| Compound | Symmetry | Method | Result |
|---|---|---|---|
| Ce3Co11B4 | P6/mmm | r2SCAN meta-GGA | distance to the convex hull 11 meV atom⁻¹; DOS at EF 0.58 per eV per atom; unenhanced Sommerfeld coefficient γ 24.7 mJ/(mol K²) |
| Cr₂Rh₃ | I4/mmm | r2SCAN meta-GGA | distance to the convex hull 30 meV atom⁻¹ |
| TiMn | Fd3̄m | r2SCAN meta-GGA | distance to the convex hull 16 meV atom⁻¹; cohesive energy of the solid 4.06 eV atom⁻¹; DOS at EF 0.88 per eV per atom; unenhanced Sommerfeld coefficient γ 4.16 mJ/(mol K²); D_calc 5.30 g cm⁻³ |
| Pu₂Cl₃F₂ | C2/m | r2SCAN+U | distance to the convex hull 42 meV atom⁻¹ |
| Nb₅CrMn₄ | P4/mmm | r2SCAN meta-GGA | distance to the convex hull 83 meV atom⁻¹ |
| KTl3Np2Te6 | C2/m | r2SCAN+rVV10 | distance to the convex hull 71 meV atom⁻¹ |
| Ba₆AuP₂I₃ | C2/m | r2SCAN+rVV10 | distance to the convex hull 39 meV atom⁻¹; cohesive energy of the solid 3.89 eV atom⁻¹; DOS at EF 0.09 per eV per atom; unenhanced Sommerfeld coefficient γ 2.6 mJ/(mol K²); D_calc 5.04 g cm⁻³; formation energy per atom including spin-orbit coupling -1.502 eV atom⁻¹ |
| TaNbMn4 | P-3m1 | r2SCAN meta-GGA | distance to the convex hull 1 meV atom⁻¹ |
| La₆OsCl₁₁ | C2/m | r2SCAN+rVV10 | distance to the convex hull 0.0 meV atom⁻¹; cohesive energy of the solid 5.12 eV atom⁻¹; D_calc 4.70 g cm⁻³; formation energy per atom including spin-orbit coupling -2.425 eV atom⁻¹ |
| BaIrGe | P4/nmm | r2SCAN+rVV10 | distance to the convex hull 0.0 meV atom⁻¹; cohesive energy of the solid 5.29 eV atom⁻¹; DOS at EF 0.49 per eV per atom; unenhanced Sommerfeld coefficient γ 3.45 mJ/(mol K²); D_calc 7.91 g cm⁻³ |
| Ba₇Al₁₀ | R3̄m | r2SCAN meta-GGA | distance to the convex hull 0.0 meV atom⁻¹; cohesive energy of the solid 3.25 eV atom⁻¹; DOS at EF 0.30 per eV per atom; unenhanced Sommerfeld coefficient γ 12.2 mJ/(mol K²); D_calc 3.91 g cm⁻³ |
| ZnIn₈ | I4/mmm | r2SCAN meta-GGA | distance to the convex hull 78 meV atom⁻¹ |
| VCoSi | F-43m | r2SCAN meta-GGA | distance to the convex hull 20 meV atom⁻¹ |